First-principles data

Compound & Space group & Method & Theoretical energy band gap [eV] & experiment \\
\hline
cubic SnBaO$_{3}$ & - & HSE06 & 2.61 & band gap = 3.1 eV (perovskite) \\
Zr2WRu5B2 & P4/mbm & r²SCAN & 0.00 & - \\
Fe$_{4}$Sb$_{5}$Te$_{3}$ & P1, no. 1 & r²SCAN & 0.00 & - \\
Rh$_{19}$Ru$_{8}$Ta & P3m1, no. 156 & r²SCAN & 0.00 & - \\